Simulation summary

| Compound | Symmetry | Theory | Result |
|---|---|---|---|
| Y8C2BiPb3 | Amm2 | DFT-r2SCAN | largest Bi–ligand distance in the first coordination shell 3.419 angstrom |
| BiCrS2 | R-3m | SevenNet-l3i5 (machine-learned potential) | E_f -0.55 eV/atom |